dissociative electron capture by gaseous CHClBrI to give CHClBr + I⁻ was studied in B2GP-PLYP-D3(BJ)//ωB97X-D3(BJ) (remark: not checked against measurements), where its thermochemical onset at 0 K equals -1.03 eV.
the gas-phase reaction CuCp(thf) → CuCp + THF (thf: tetrahydrofuran) was studied in PBE0-D3(BJ) (remark: this method missed its lab check), where its bond-breaking enthalpy at 298 K equals 106.2 kJ/mol and its ΔS(298 K, 1 bar) for the reaction equals 149 J/(mol K).
the gas-phase dissociation InMe3(OH2) → InMe3 + H2O was studied in CCSD(T)//ωB97X-D3(BJ) (remark: not checked against measurements), where its dissociation energy at 0 K equals 0.39 eV.
the gas-phase dissociation GeH(OMe) → GeH + OCH3 was studied in PBE0-D3(BJ)//ωB97X-D3(BJ) (remark: not checked against measurements), where its dissociation energy at 0 K equals 3.61 eV.
gaseous SiF2(NMe2)⁻ (singlet, anion of: (dimethylamido)difluorosilicon) was studied in ωB97X-D3(BJ), where its zero-point vibrational energy equals 2.358 eV.
Within r2SCAN, layered hexagonal (held flat) GaN with Y on 8.33% of the cation sites (clamped to the wurtzite phase's (0001) plane at -1% biaxial strain, one quasi-random Ga44Y4N48 cell) (remark: not checked against measurements) is found to have a film energy relative to the wurtzite-type film of 540.0 meV per formula unit.
Within optB88-vdW//r2SCAN+rVV10, the reaction O-H* + Ru(tmm)(CO)3 → O-Ru(CO)3(tmm·H)* (Ru(tmm)(CO)3 = tricarbonyl(trimethylenemethane)ruthenium) on amorphous Al2O3 with 7.2 OH/nm² (1.11 nm² cell) (remark: not checked against measurements; one patch of a glass that a learned potential made; the slab has a lower form) is found to have a reaction energy to the adsorbed products, relative to the separated reactants of -0.61 eV.
A C atom (bonded to 3 H and In; C-In 2.18 Å; one of 2 alike) of intact adsorbed InMe3 on amorphous SiO2 with 4.1 OH groups/nm² (coverage 0.69 per nm²) was studied in r2SCAN ΔSCF on r2SCAN+rVV10 geometries (remark: not checked against measurements; one small patch, and a learned potential made the glass; the surface is metastable, as it has a lower form), where its C 1s binding energy shift with respect to C bound to 3 H and one In in gaseous trimethylindium equals -0.34 eV, its initial-state part of the C 1s shift (relative to C bonded to 3 H and In in gaseous InMe3) equals 0.34 eV and its final-state (screening) part of the C 1s shift (relative to C bonded to 3 H and In in gaseous InMe3) equals -0.68 eV.
Within CCSD(T)//PBE0-D3(BJ), the gas-phase reaction TiF → Ti + F (remark: a ground state's spin is unsure) is found to have a bond-breaking enthalpy at 298 K of 548.5 kJ/mol.
A Zn atom (bonded to 4 O; to 5 O without the defect; 2.21 Å from the defect) at an O vacancy holding two H (charge 0; as two H on metals; the missing O was bonded to 1 In, 1 Ga and 2 Zn; nearest metals In at 1.9 Å, Ga at 2.0 Å, Zn at 2.1 Å, Zn at 2.2 Å and Zn at 3.6 Å) in a-In–Ga–Zn–O with cation ratio In:Ga:Zn = 2:1:1 was studied in LAK on r2SCAN geometries (remark: such values missed their lab check; a learned potential made the glass), where its ⁶⁷Zn C_Q equals -22.2 MHz.
Within transition-state theory on rev-vdW-DF2//r2SCAN+rVV10, the reaction SiH2Cl* → SiHCl* + H* (decomposition of an adsorbed fragment; the group's H moves to a surface Si atom that is bonded to its site, and its Si atom bonds to a surface Si atom that is bonded to its site) at neighbouring atoms of two dimers in one row (Si-SiH2Cl and Si-Cl) on clean Si(001)-(2×1) apart from the reaction site (2.36 nm² cell) (remark: r2SCAN+rVV10 missed its lab check on barriers; a bare dimer is flat rather than buckled in some state) is found to have a log₁₀ of the first-order rate constant for barrier crossing at 400 °C, in s⁻¹ of 9.3, a log₁₀ of the first-order rate constant for barrier crossing at 600 °C, in s⁻¹ of 10.1, a log₁₀ of the first-order rate constant for barrier crossing at 800 °C, in s⁻¹ of 10.5 and a log₁₀ of the first-order rate constant for barrier crossing at 1000 °C, in s⁻¹ of 10.9.
Ge incorporated on the Hf sublattice in hafnium silicate (HfSiO4) (space group I41/amd) (charge -1, spin 1/2, about C2v symmetry, nucleus: Ge with 6 O at 2.07 to 2.20 Å, part of the defect and with the most spin) was studied in HSE06 (remark: this charge is never the stable one; the sign means little, as η is near 1), where its CQ(⁷³Ge) equals -6.37 MHz and its ηQ equals 0.96.
Within HSE06, wurtzite AlN with Zn on 25% of the cation sites and Ta on 12.5% of the cation sites (stress-free, one quasi-random Al30Zn12Ta6N48 cell) is found to have a static k value perpendicular to the c-axis at fixed strain of 9.47 and an ε33^S (static) of 11.99.
A complex of B incorporated on the Si sublattice and a C antisite on the Si site in 4H-silicon carbide (4H polytype, charge +1, C1 symmetry, local vibrational mode: the 2nd highest of 5 found about its light atoms, mostly of atoms other than the defect's C and B, in a phonon gap) was studied in r2SCAN (remark: its lab check passed, but had no case like this; the structure may be metastable in r2SCAN; the structure changed as it relaxed; further local modes may be missing), where its vibrational frequency in the harmonic approximation equals 709 cm^-1 and its harmonic vibrational wavenumber after ¹²C → ¹³C isotopic substitution of the defect's C equals 708 cm^-1.
The reaction Mo(PhEt)2 → Mo(PhEt)* + PhEt (Mo(PhEt)2 = bis(ethylbenzene)molybdenum) on monoclinic ZrO2(-111), hydroxylated (4.5 bridging OH per nm²) (1.33 nm² cell) was studied in optB88-vdW//r2SCAN+rVV10 (remark: not checked against measurements), where its overall energy change of reaction from isolated reactants to isolated products equals -0.13 eV.
an excess Cu atom dissolved in fluorosilicate glass (SiOF) at 7% F (charge 0, mean over cells) was studied in r2SCAN (remark: the glass is a bond-switching model), where its q_Bader(Cu) at the starting point of migration equals 0.11 e, its net spin moment at the initial site of the migration path equals 1 Bohr magnetons, its shortest interatomic distance to Cu in the initial state of migration equals 2.19 Å and its elastic strain energy of the glass network at the start of migration equals 0.08 eV.
Sc at the Σ5 [001] symmetric tilt grain boundary with (210) boundary plane in fcc Cu (substituting for Cu, 7.0 solute atoms per nm²) was studied in r2SCAN (remark: the solute changed the boundary's structure), where its minimum Sc-Cu distance equals 2.35 Å, its net atomic charge of the Sc solute from Bader analysis equals 1.55 e and its GB expansion along the plane normal, referenced to the clean GB equals 0.21 Å.
Within r2SCAN, tetragonal diplatinum silicide (remark: not checked against measurements) is found to have a ħ²ω_p² (Drude, E ∥ a) of 38.3 eV² and a (ħω_p,c)² of 88.3 eV².
the reaction Si3H8* → SiH3SiH2* + SiH3* on Si-terminated tetragonal MoSi2(112) was studied in RPBE//rev-vdW-DF2 (remark: not checked against measurements), where its ΔE_rxn (species adsorbed separately) equals -1.36 eV.
Vacancy-assisted Co migration in scandium trialuminide (Al3Sc) (space group Pm-3m) (on Al's site, paired with a vacancy of Al) was studied in r2SCAN, where its QTAIM charge of Co in the ground-state configuration equals -1.03 e, its magnetic moment of Co in the lowest-energy state equals 1.55 Bohr magnetons, its ΔV_rel (ground state) equals -5.8 Å3, its nearest cobalt-aluminum separation in the lowest-energy state equals 2.73 Å and its nearest cobalt-scandium separation in the lowest-energy state equals 2.85 Å.
Within ωB97M-V without VV10//ωB97X-D3(BJ), gaseous GaMe(NMe2) (name: (dimethylamido)(methyl)gallium) (remark: not checked against measurements) is found to have a static electronic polarizability (αxx + αyy + αzz)/3 of 12.9 Å3.
A Si dangling bond (backed by three Si, a centre of the Pb family) near the interface of SiO2 on Si0.75Ge0.25(110) coherently strained to Si (0.9 Å into the Si0.75Ge0.25 from interface 1, total charge +1, reaction: Si-H + H in a bond of the channel → bare Si + H2) was studied in r2SCAN + harmonic transition-state theory (remark: one path at one site in one model; only H's modes are counted; no tunnelling; the same calculation in HSE06 missed its lab check), where its hydrogen/deuterium rate ratio of the forward reaction at 125 °C equals 2.1, its hydrogen/deuterium rate ratio of the forward reaction at 400 °C equals 1.7, its reverse H/D kinetic isotope effect at 125 °C equals 2.3 and its reverse H/D kinetic isotope effect at 400 °C equals 2.1.
Within PBE0-D3(BJ)//ωB97X-D3(BJ), gaseous TaBr (name: tantalum monobromide) (remark: not checked against measurements; a ground state's spin is unsure; not a one-electron transition, so may not be a spectrum's first strong band) is found to have an E(neutral) − E(anion) with both at the neutral equilibrium geometry of 1.25 eV.
Within r2SCAN+rVV10 on r2SCAN geometries, cleavage on the (0001) plane of molybdenum phosphide (MoP) (space group P-6m2) (WC-type structure, with a stepped cut in a cell of 3.24 × 5.60 Å) (remark: not checked against measurements) is found to have a work of cleavage into two relaxed surfaces with the energetically most favourable structure found at the r2SCAN level of 5.73 J m-2.
Si–O bond cleavage in Si(OH)F2-OSiH3 (a cluster model of SiO2) by HF2⁻ in aqueous solution (4 further explicit waters, etchant at 1 mol/L, associative path) was studied in ωB97M-V/SMD//B3LYP-D4 (remark: this method missed its lab check), where its G_rel of the 4th TS (Si–O bond-breaking step, 25 °C, separated reactants as reference) equals 1.9 kJ/mol and its Gibbs energy ΔG of the post-reactive complex relative to the reactants at infinite separation (25 °C) equals -19.1 kJ/mol.
gaseous InMe2(OPh) (name: dimethyl(phenoxo)indium) was studied in ωB97M-V without VV10//ωB97X-D3(BJ) (remark: not checked against measurements), where its static electronic polarizability (αxx + αyy + αzz)/3 equals 20.3 Å3.
Within HSE06 (partly with r2SCAN force constants) + T-matrix and Boltzmann transport, Al incorporated on the In sublattice in bixbyite indium oxide (S6-symmetric In site, neutral, 1e20 defects/cm³) (remark: the same calculation in r2SCAN missed its lab check) is found to have an average rate of phonon scattering by defects at 0.5 THz of 0.012 ns⁻¹, an average rate of phonon scattering by defects at 1 THz of 0.19 ns⁻¹, an average rate of phonon scattering by defects at 1.5 THz of 0.99 ns⁻¹, an average rate of phonon scattering by defects at 2 THz of 3.2 ns⁻¹, an average rate of phonon scattering by defects at 3 THz of 26 ns⁻¹ and an average rate of phonon scattering by defects at 4 THz of 32 ns⁻¹.
Within optB88-vdW//rev-vdW-DF2, the elementary step Nb(CH3)3Cl2* + SiI3* → Nb(CH3)3Cl* + SiClI3* on Si-terminated NbSi2(10-12) (remark: this method puts whole depositions too far uphill) is found to have a ΔE_rxn (species adsorbed separately) of 0.89 eV.
Within rev-vdW-DF2, the reaction Rh(Me-amd)(CO)* → Rh(CO)* + Me-amd* on Si-terminated MnP-type RhSi(011) (axes b < a < c) (Me-amd: N,N'-dimethylacetamidinate) is found to have a length of the breaking Rh-N bond in the transition state of 3.05 Å, a ν‡ (magnitude of the imaginary frequency, fixed slab) of 79 cm^-1, a total net Bader charge of the adsorbed species in the TS geometry of -1.10 e and a zero-point vibrational energy correction to the forward reaction barrier of -0.01 eV.
The (110) surface of FeAl (space group Pm-3m) (16.1 Å slab, relaxed in the 1×1 cell, cut between atomic planes 2.01 Å apart, with Fe and Al outermost on both sides, for the Al atom 2.40 Å below the outermost atom) was studied in r2SCAN (remark: a lower, probably false magnetic state was set aside), where its out-of-plane displacement Δz from the bulk site (positive outward) equals -0.05 Å, its lateral atomic relaxation from the bulk-truncated position equals 0.00 Å, its Bader charge equals 1.86 e and its minimum Al-Fe distance equals 2.417 Å.
Within scalar-relativistic r2SCAN, an isolated system of one neutral palladium atom and one neutral xenon atom (lowest electronic state found, relative to the separate atoms) (remark: not checked against measurements) is found to have an interaction energy ΔE_int at 0.8 Å of 692.7 eV, an interaction energy ΔE_int at 0.9 Å of 442.1 eV, an interaction energy ΔE_int at 1 Å of 280.7 eV, an interaction energy ΔE_int at 1.1 Å of 177.6 eV, an interaction energy ΔE_int at 1.2 Å of 112.8 eV and an interaction energy ΔE_int at 1.3 Å of 72.02 eV.
the elementary step CH3CH* + * → CH3C* + H* on Mo(110) was studied in RPBE//rev-vdW-DF2 (remark: not checked against measurements), where its ΔE_rxn (species adsorbed separately) equals -0.84 eV.